We ran PBEsol on CoNiPt2 (Pmmm) (Pmmm order with 17% unlike pairs) and found that its total magnetic moment per atom is 0.81 μB/atom.
We ran mBEEF on VMnCoPd (Pmmm) (on the lattice of VMnCoNi) (remark: doubtful) and found that its total magnetic moment per atom is 0.65 μB/atom.
We ran LMBJ on BiOsCa2O6 (R-3, rhombohedral) (-2% (0001) biaxial strain) and found that its total magnetic moment per atom is 0.30 μB/atom.
When Al4AgCo2 (R-3m, rhombohedral) (collinear AFM, moments changing sign from one (11-20) plane to the next) is calculated with r2SCAN, the total magnetic moment per atom is 0.00 μB/atom.
We ran PBEsol+U on In3AuPt2Gd3 (P-62m, hexagonal) and found that its total magnetic moment per atom is 2.41 μB/atom.
When Ba3NiO4 (R-3c) (+1% biaxial strain in the (0001) plane, other dimensions held) is calculated with HSE06, the total magnetic moment per atom is 0.25 μB/atom.
When In5MnLa (P4/mmm, tetragonal) (-0.5% (100) biaxial strain) is calculated with WC, the total magnetic moment per atom is 0.39 μB/atom.
When Co4Ir2MoTa (Cmmm, orthorhombic) is calculated with v2-sregTM, the total magnetic moment per atom is 0.22 μB/atom.
We ran r2SCAN on Ni5Au (P4/mmm) and found that its total magnetic moment per atom is 0.60 μB/atom.
When Ga3Al3Mn2 (C222, orthorhombic) (+2.4% (001) biaxial strain) is calculated with v2-sregTM, the total magnetic moment per atom is 0.48 μB/atom.
We ran PBEsol on InFe7CN (F-43m, cubic) and found that its total magnetic moment per atom is 1.02 μB/atom.
When Fe2MnNi (Fm-3m) is calculated with revTPSS, the total magnetic moment per atom is 2.15 μB/atom.
We ran PBEsol+SOC on Ag3Cr (I4/mmm, tetragonal) and found that its total magnetic moment per atom is 0.00 μB/atom.
When RuFe2Cr (P4mm, tetragonal) is calculated with LDA (remark: not the ground state), the total magnetic moment per atom is 1.13 μB/atom.
We ran OFR2 on spinel Ni2MgO4 and found that its total magnetic moment per atom is 0.29 μB/atom.
When Au2MnCd (Fm-3m, cubic) is calculated with r2SCAN, the total magnetic moment per atom is 1.11 μB/atom.
When ZrMnIr (Imma) is calculated with r2SCAN, the total magnetic moment per atom is 0.00 μB/atom.
We ran B1WC on ReTe2Cl12 (P-1, triclinic) and found that its total magnetic moment per atom is 0.20 μB/atom.
When Ru2Co3Pd2 (C2/m) is calculated with HSE12s, the total magnetic moment per atom is 1.63 μB/atom.
We ran MN15-L on CoNi4Al5 (P3m1) and found that its total magnetic moment per atom is 0.25 μB/atom.
When Ni4Pt3 (C2/m, monoclinic) is calculated with r2SCAN, the total magnetic moment per atom is 0.63 μB/atom.
When Co6LaAs2 (P4/mmm, tetragonal) is calculated with BEEF-vdW, the total magnetic moment per atom is 1.01 μB/atom.
We ran HSE12s on PdMnP (P-62m, hexagonal) (120° spin structure) and found that its total magnetic moment per atom is 0.00 μB/atom.
We ran PBEsol on RuAgRbCl6 (P312, trigonal) (in the KAgRuCl6 lattice) and found that its total magnetic moment per atom is 0.22 μB/atom.